According to PBEsol, platinum palladium cobalt germanide (PtPdCo2Ge4) (Pm) has a density of states within about 0.2 eV of the Fermi level of 0.331 states/eV per atom.

According to PBE, γ-MoC (P-6m2) has a density of states within about 0.2 eV of the Fermi level of 0.207 states/eV per atom and a mean Fermi velocity of 5.777 10⁵ m/s.

According to PBEsol, titanium nitride (TiN) (F-43m) has a density of states within about 0.2 eV of the Fermi level of 0.433 states/eV per atom and a mean Fermi velocity of 5.060 10⁵ m/s.

According to WC, tantalum molybdenum nitride (TaMo2N3) (P-3m1) has a density of states within about 0.2 eV of the Fermi level of 0.565 states/eV per atom.

According to PBE, L12 PdPt3 (+1.2% [110]/[001] shear strain) has a density of states within about 0.2 eV of the Fermi level of 1.876 states/eV per atom, an energy relative to the unstrained cell of 0.478 meV/atom and a shear stress of 0.871 GPa.

According to PBE, Sr2MgReS6 (Fm-3m) (started as Fm-3m) has a density of states within about 0.2 eV of the Fermi level of 0.668 states/eV per atom.

According to PBE, zirconium titanium silicide (ZrTi3Si4) (Pmm2) has a density of states within about 0.2 eV of the Fermi level of 0.453 states/eV per atom.

According to r2SCAN+rVV10, a 2D slab of HfSnSe2Te2 (using the HfTiSe2Te2 cell parameters) has a density of states within about 0.2 eV of the Fermi level of 0.245 states/eV per atom.

According to PBE+rVV10L, ReSSe (P-3m1) has a density of states within about 0.2 eV of the Fermi level of 0.688 states/eV per atom.

At the PBE level, AsNbS4 (P-6m2) (using the SbNbS4 cell parameters) shows a density of states within about 0.2 eV of the Fermi level of 0.815 states/eV per atom.

At the SCAN level, PtNiGeSi (P2_1) (-2.25% axial strain along [100] at fixed cross-section) shows a density of states within about 0.2 eV of the Fermi level of 0.420 states/eV per atom.

At the WC level, MnN (P63mc) shows a density of states within about 0.2 eV of the Fermi level of 0.787 states/eV per atom, a mean Fermi velocity of 2.794 10⁵ m/s, a spin polarisation near the Fermi level of -42.20 % and a largest spin moment on one atom of 1.077 μB. In experiments on MnN (θ, tetragonally distorted rocksalt, I4/mmm), the ordered moment is 3.3 μB (for Mn, 298 K, neutron powder diffraction).

According to PBEsol, zirconium carbide (Zr4C3) (R-3m) has a density of states within about 0.2 eV of the Fermi level of 0.430 states/eV per atom.

According to PBE, barium palladium zinc arsenide (BaPdZnAs2) (C2/m) (+2.4% equibiaxial strain in (001), other strain components zero) has a density of states within about 0.2 eV of the Fermi level of 0.489 states/eV per atom, an energy relative to the unstrained cell of 9.119 meV/atom and a mean in-plane stress, positive in tension of 2.789 GPa.

At the LDA level, gold gallium telluride (AuGaTe2) (P3m1) (ε_biax = +1% in the (0001) plane) shows a density of states within about 0.2 eV of the Fermi level of 0.352 states/eV per atom, an energy relative to the unstrained cell of 1.602 meV/atom and a mean in-plane stress, positive in tension of 0.940 GPa.

At the r2SCAN level, platinum palladium silicide (PtPd3Si4) (Pm) (ε_biax = +2.4% in the (010) plane) shows a density of states within about 0.2 eV of the Fermi level of 0.266 states/eV per atom, an energy relative to the unstrained cell of 9.934 meV/atom and a mean in-plane stress, positive in tension of 3.986 GPa.

According to PBEsol+D3, monoclinic BaBiO3 (C2/m) (remark: doubtful) has a density of states within about 0.2 eV of the Fermi level of 0.042 states/eV per atom.

According to TPSS, NiSbSe4 (P2/m) has a density of states within about 0.2 eV of the Fermi level of 0.468 states/eV per atom.

According to BLYP, cadmium tin sulfide (Cd3SnS4) (Cmmm) has a density of states within about 0.2 eV of the Fermi level of 0.135 states/eV per atom.

According to PBE, Ni3Au3Sn2 (P-6m2) has a density of states within about 0.2 eV of the Fermi level of 0.581 states/eV per atom.

At the PBE level, CdHgSTe (P4/mmm) (at 1.5 GPa) shows a density of states within about 0.2 eV of the Fermi level of 0.290 states/eV per atom and a mean Fermi velocity of 7.096 10⁵ m/s.

At the PBEsol level, Ag3Cu3Sn2 (Pm) (-3% biaxial strain in the (001) plane) shows a density of states within about 0.2 eV of the Fermi level of 0.255 states/eV per atom, an energy relative to the unstrained cell of 11.00 meV/atom and a mean in-plane stress, positive in tension of -3.253 GPa.

According to PBEsol, titanium vanadium silicide (TiVSi4) (Amm2) (ε_biax = +1.2% in the (010) plane) has a density of states within about 0.2 eV of the Fermi level of 0.506 states/eV per atom, an energy relative to the unstrained cell of 3.024 meV/atom and a mean in-plane stress, positive in tension of 3.062 GPa.

At the PBE level, zirconium niobium nitride (ZrNbN2) (P-6m2) (ε_biax = +0.5% in the (0001) plane) shows a density of states within about 0.2 eV of the Fermi level of 0.400 states/eV per atom and a mean Fermi velocity of 4.205 10⁵ m/s.

At the PBE+D3(BJ) level, RbLiAu2 (P4/mmm) shows a density of states within about 0.2 eV of the Fermi level of 0.206 states/eV per atom.

At the SCAN level, B27 TiSi shows a density of states within about 0.2 eV of the Fermi level of 0.268 states/eV per atom.

According to SCAN, Cu2In3Sn (Amm2) has a density of states within about 0.2 eV of the Fermi level of 0.355 states/eV per atom.

According to LDA, a 2D slab of TiTaS2Te2 (+2% equibiaxial in-plane strain) has a density of states within about 0.2 eV of the Fermi level of 0.603 states/eV per atom, an energy relative to the unstrained cell of 7.144 meV/atom and a mean in-plane stress, positive in tension of 1.672 N/m.

According to r2SCAN, Pt4GeSi3 (Pm) (-3.6% biaxial strain in the (100) plane, other dimensions held) has a density of states within about 0.2 eV of the Fermi level of 0.227 states/eV per atom, an energy relative to the unstrained cell of 59.23 meV/atom and a mean in-plane stress, positive in tension of -18.62 GPa.

At the PBE level, Pb5C3Ge2 (I-4m2) (at 3 GPa) shows a density of states within about 0.2 eV of the Fermi level of 0.321 states/eV per atom.

According to LAK, WVO4 (Cmmm) (+1% biaxial strain in the (010) plane) has a density of states within about 0.2 eV of the Fermi level of 0.289 states/eV per atom, a spin polarisation near the Fermi level of 73.34 % and a largest spin moment on one atom of 1.832 μB.

According to r2SCAN+D4, AgGaOSe (Pmm2) (P = 2 GPa) has a density of states within about 0.2 eV of the Fermi level of 0.304 states/eV per atom and a mean Fermi velocity of 6.491 10⁵ m/s.